## bare (111)-oriented rhodium surface, O atom (bonded to C) of intact adsorbed CO, surface concentration Γ = 1.01 nm⁻²
PBEsol ΔSCF on r2SCAN+rVV10 geometries results
remark: not checked against measurements
O 1s core-level shift (CLS) from O bound to C in gas-phase CO after conversion to the vacuum scale by adding the adsorbate-free surface's work function: -7.04 eV

## gas-phase reaction Ir(dmap)3 + H2O → Ir(OH)(dmap)2 + Hdmap, dmap: 1-dimethylamino-2-propoxo
r2SCAN-D4//PBE0-D3(BJ) results
remark: not checked against measurements; the saddle lies below the separated products; the barrier from the reactants' complex may be much higher
ΔH‡ (298 K), one step, relative to separated reactants: -4.0 kJ mol⁻¹

## the reaction CNH* → CN* + H* on Si-terminated tetragonal MoSi2(112)
rev-vdW-DF2 results
transition-state N–H bond length for the bond being broken: 1.26 Å
imaginary frequency of the transition state (magnitude, rigid slab): 1045 1/cm
net adsorbate charge at the transition state from Bader analysis: -0.72 e
E_ZPE(TS) − E_ZPE(IS): -0.21 eV

## the reaction Al(C2H5)Cl* → Al(C2H5)* + Cl* on Al-terminated γ-TiAl(110)
r2SCAN+rVV10//rev-vdW-DF2 results
remark: the same calculation in rev-vdW-DF2 missed its lab check; the slab's lower magnetic state isn't used
activation energy from the adsorbed reactant: 0.20 eV

## Si substituting for Ni at the metastable form of the coincidence interface of Si-terminated NiSi2(111) with O-terminated α-quartz SiO2(0001), one antisite atom per 0.88 nm², matched at 7:4 surface cells, rotated by 19.1°, SiO2 strained by 2.4% and 2.4%
RPBE results
remark: not checked against measurements; an idealized interface, with no sites tried inside the SiO2; the partner has distorted; the clean interface may be only metastable
impurity segregation energy at the most favourable site with respect to a substitutional lattice site in bulk NiSi₂ (negative = exothermic): -2.29 eV

## hydrogenated amorphous SiCN with 39 atomic percent hydrogen (simulated as Si₃₆N₂₂C₂₈H₅₄), reaction Si-C + CH3OH → Si-OCH3 + H-C of one molecule with one Si-C bond, attack at Si bearing 1 H, 1 N and 2 C, on one 1.89 Å bond picked for its low-lying product, the leaving C linked to 1 H and 3 Si at 90°, 110° and 146° to the bond
transition-state theory on r2SCAN+rVV10 results
remark: not checked against measurements; the glass is a bond-switching model; may be several orders of magnitude too high; no tunnelling or back reaction
decadic logarithm of the rate coefficient in s⁻¹ for a molecule in the site neighbouring the bond at 25 °C: -15.2
log10 of the rate in s⁻¹, normalized per bond, at the equilibrium gas loading for 1 bar and 25 °C: -15.2

## AlN(101̄0) with full NH₂ coverage of the surface Al sites and full H coverage of the surface N sites (one per site), reaction N-H* + AlBr3 → N-AlBr2* + HBr (first ligand exchange), 0.93 nm² surface cell
transition-state theory on rev-vdW-DF2//r2SCAN+rVV10 results
remark: r2SCAN+rVV10 missed its lab check on barriers; the products lie above the transition state
log10 of the surface reaction rate constant in s⁻¹, starting from the adsorbed state, at 100 °C: 5.4
log10 of the surface reaction rate constant in s⁻¹, starting from the adsorbed state, at 200 °C: 6.8
log10 of the surface reaction rate constant in s⁻¹, starting from the adsorbed state, at 300 °C: 7.7
log10 of the surface reaction rate constant in s⁻¹, starting from the adsorbed state, at 400 °C: 8.3

## gaseous AgEt
PBE0-D3(BJ) results
d_Ag-C (central atom-ligand bond): 2.109 Å
IAO partial charge of the central Ag atom: 0.26 e
central-atom Ag charge from Bader charge analysis: 0.16 e

## amorphous indium gallium zinc oxide with an atomic ratio of In:Ga:Zn = 2:1:3, In atom (bonded to 6 O; 3.05 Å from the defect) at interstitial H (charge +1; as a hydroxyl; nearest metals Ga at 2.4 Å, In at 2.6 Å, In at 2.7 Å, In at 2.8 Å and In at 3.1 Å)
r2SCAN meta-GGA results
remark: not checked against measurements; a learned potential made the glass; without the cell's charged background, about 0.2 eV higher per unit of positive charge; with the core hole its sign may differ
initial-state chemical shift of the In 1s binding energy from its mean in the defect-free film: 0.32 eV
In 1s binding energy shift in the initial-state approximation, relative to the same atom without the defect: 0.12 eV

## alpha-quartz silicon(IV) oxide in P3₂21, trigonal, carbon interstitial, charge -2, atom: Si with 3 O at 1.64 to 1.67 Å and 1 C at 1.75 Å, 1.8 Å from the defect
PBEsol ΔSCF on r2SCAN geometries results
remark: such values missed their lab check; the frozen core may make Si's shifts 10 to 20% too large
ΔBE(Si 2p) vs. defect-free bulk: -3.25 eV

## BOC(CH₃)(CHC(CH₃)(O))_ad → acac_ad + B_ad on ruthenium (101̄5), acac: acetylacetonate
optB88-vdW//rev-vdW-DF2 results
remark: the same calculation in rev-vdW-DF2 missed its lab check
activation energy from the adsorbed reactant: 0.88 eV

## Pd in place of one Ni atom 0.5 Å below the Ni/Si-terminated NiSi(111) surface, axes b < a < c
r2SCAN+rVV10 on rescaled rev-vdW-DF2 geometries results
remark: the same calculation in rev-vdW-DF2 missed its lab check on pure metals
energy to replace one nickel atom with palladium, using solid palladium and ferromagnetic solid nickel as reservoirs: -0.17 eV
ΔE_seg (this site minus the equivalent site at 4.0 Å depth): -0.43 eV

## single Ru adatom on W(110) with Pb in a quarter of its top layer
r2SCAN+rVV10 results
remark: this method missed its lab check on metal adatoms; the adatom is metastable, as it's lower once it enters or rearranges the surface; the added element's arrangement is assumed
adatom binding energy relative to the free atom (negative = bound): -5.617 eV

## Sn on In's site with added H near the interface of amorphous HfO2 on amorphous In2O3, 3.0 Å into the amorphous In2O3 from interface 1
HSE06 hybrid DFT results
remark: one site in one model; not checked against measurements
binding energy versus interstitial H 4.9 Å into amorphous In₂O₃, positive if bound, n-type limit with E_F at the a-In₂O₃ CBM: -0.21 eV

## the gas-phase reaction YI3 + NH3 → YI2(NH2) + HI
ωB97M-V//PBE0-D3(BJ) results
remark: not checked against measurements
enthalpy change of the reaction at 298 K: 93.6 kJ mol⁻¹
G(products) − G(reactants) at 298 K and 1 bar: 90 kJ mol⁻¹
G(products) − G(reactants) at 500 K and 1 bar: 86 kJ mol⁻¹
G(products) − G(reactants) at 700 K and 1 bar: 82 kJ mol⁻¹

## gaseous Te(SH), name: (sulfanyl)tellurium
ωB97M-V//ωB97X-D3(BJ) results
remark: not checked against measurements; a ground state's spin is unsure
adiabatic ionization energy: 8.54 eV

## amorphous-phase ZrO₂, reaction Zr-O + NH3 → Zr-NH2 + H-O of one molecule with one Zr-O bond, local geometry of one bond selected for a low transition state: length 2.02 Å, Zr–O–Zr angles involving it 130° and 132°, 6 O nearest neighbours at the attacked Zr, 3 Zr at the leaving O
PBE0-D3(BJ) on r2SCAN+rVV10 geometries results
remark: barely checked against measurements; a learned potential made the glass; other bonds change too; probably about 0.2 eV too low, to judge by coupled cluster on molecules; the search is unsure in glasses with a metal; includes the molecule's move from another atom, where it may react more easily; the attacked bond doesn't fully break
barrier height from the molecule's lowest-energy configuration adjacent to the bond: 0.84 eV

## wurtzite-type AlN with zinc substituted on 16.7% and zirconium on 16.7% of the cation sites, film orientation (0001), +2% biaxial strain, Al₃₂Zn₈Zr₈N₄₈ simulation cell, one quasi-random structure
DFT (PBEsol) results
remark: the same calculation in r2SCAN+rVV10 missed its lab check
in-plane optical dielectric constant (perpendicular to c): 5.78
electronic dielectric constant along [0001]: 6.04

## cementite-type Pd₃P, at the r2SCAN equilibrium geometry, lattice constants ordered c < a < b
HSE06 hybrid DFT results
ballistic conductance per unit area across the (111) plane: 0.430 ×10¹⁵ S/m²

## gas-phase reaction Ti(hmds)(OMe)3 → Ti(OMe)3 + hmds, hmds: bis(trimethylsilyl)amido
ωB97M-V//PBE0-D3(BJ) results
remark: not checked against measurements; unsure, as CCSD(T) disagrees
ΔH_diss(298 K) of the bond: 362.4 kJ mol⁻¹
G(products) − G(reactants) at 298 K and 1 bar: 286 kJ mol⁻¹
G(products) − G(reactants) at 500 K and 1 bar: 233 kJ mol⁻¹
G(products) − G(reactants) at 700 K and 1 bar: 180 kJ mol⁻¹

## cubic diamond (carbon), nitrogen interstitial, defects of charge +1 at 1 × 10²⁰ cm⁻³, no scattering by free electrons or holes
HSE06 (partly with r2SCAN force constants) + T-matrix and Boltzmann transport results
remark: the same calculation in r2SCAN missed its lab check on dopants that give free carriers; from a small supercell, whose images affect the defect strongly
decrease in the lattice contribution to the thermal conductivity at room temperature: 78 %
increase in thermal resistivity at room temperature: 1.3 m K/kW

## copper dialuminide in I4/mcm, tetragonal, freestanding nanowire (growth direction [001], diameter 1.35 nm), 48 atoms per unit cell, composition Al₃₂Cu₁₆
r2SCAN meta-GGA results
remark: partly reconstructed from the ideal cut
DOS at E_F: 0.329 states/(eV atom)

## CdHg₂ in I4/mmm, tetragonal, structure optimized with r2SCAN
r2SCAN meta-GGA results
remark: the lattice has imaginary phonons at 295 K in one or more functionals
Fermi velocity averaged over the Fermi surface: 14.2 ×10⁵ m/s

## zinc(II) sulfide in F4̄3m, cubic, coherent (111) twin boundary, rotational twin, 2% biaxial compressive strain in-plane
PBEsol on r2SCAN geometries results
electron potential-energy step across the fault, towards the cation face: -0.002 eV

## gas-phase dissociative attachment (e + GeCl₂(OH₂) → H₂O + GeCl₂⁻)
PBE0-D3(BJ)//ωB97X-D3(BJ) results
remark: not checked against measurements
thermochemical onset at 0 K: -0.93 eV

## single gas-phase pair of neutral Fe and Rh atoms, head-on approach along the lowest potential curve found, at the stated c.m. energy
scalar-relativistic PBE0 results
remark: not checked against measurements
classical turning point at 1 eV: 1.685 Å
classical turning point at 3 eV: 1.606 Å
classical turning point at 10 eV: 1.443 Å
classical turning point at 30 eV: 1.242 Å
classical turning point at 100 eV: 1.013 Å
classical turning point at 300 eV: 0.803 Å

## amorphous In-Ga-Zn oxide (In:Ga:Zn = 1:3:2), O atom (bonded to 2 Ga and 2 Zn; 3.83 Å from the defect) at an O vacancy (charge +2; the missing O was bonded to 2 In, 1 Ga and 1 Zn; nearest metals In at 2.1 Å, Ga at 2.2 Å, Zn at 2.5 Å, Zn at 3.6 Å and In at 3.6 Å)
r2SCAN meta-GGA results
remark: not checked against measurements; a learned potential made the glass; without the cell's charged background, about 0.2 eV higher per unit of positive charge; with the core hole its sign may differ
initial-state chemical shift of the O 1s binding energy from its mean in the defect-free film: 0.55 eV
O 1s binding energy shift in the initial-state approximation, relative to the same atom without the defect: 0.27 eV

## Ag in place of one Co atom 2.1 Å below the Al/Co-terminated CoAl(110) surface
r2SCAN+rVV10 on rescaled rev-vdW-DF2 geometries results
remark: the same calculation in rev-vdW-DF2 missed its lab check on pure metals; the slab may have a lower magnetic state; run without spin, though it may be magnetic
energy to replace one cobalt atom with silver, using solid silver and ferromagnetic solid cobalt as reservoirs: 1.50 eV
ΔE_seg (this site minus the equivalent site at 4.1 Å depth): -0.62 eV

## formation of the N₂⁺/Ru(CO)⁻ ion pair in electron collisions with free Ru(CO)(N₂) molecules
ωB97M-V//ωB97X-D3(BJ) results
remark: not checked against measurements; unsure, as CCSD(T) disagrees
thermochemical onset at 0 K: 15.80 eV

## gaseous AsMe2(hmds), hmds: bis(trimethylsilyl)amido
PBE0-D3(BJ) results
permanent electric dipole moment: 0.86 D
HOMO eigenvalue: -6.56 eV
calculated HOMO–LUMO gap: 6.28 eV
ZPVE: 797.0 kJ mol⁻¹
standard molar entropy at 298 K: 620 J/(mol K)
harmonic wavenumber of the strongest infrared band: 974 1/cm

## H atom transfer from adsorbed SiH₂Cl to the Si-terminated NiSi₂(111) surface, leaving SiHCl*
r2SCAN+rVV10//rev-vdW-DF2 results
remark: the same calculation in rev-vdW-DF2 missed its lab check
activation energy from the adsorbed reactant: 0.78 eV

## Ge (Fd-3m) substitutionally doped with 1.4×10²¹ cm⁻³ Tl (3.12 at.%), periodic arrangement of neutral dopant atoms, undoped bulk r2SCAN cell dimensions, without spin-orbit coupling, E_CBM evaluated at L
HSE06 on r2SCAN geometries results
remark: not checked against measurements
doped-to-undoped band velocity ratio at the Fermi surface, corrected for supercell band folding: 1.02
Bloch spectral weight of the unfolded band at the Fermi level E_F: 75 %
Tl contribution to the band at the Fermi level: 8.1 %
wavefunction weight of the undoped band on the replaced atom at k_F: 3.1 %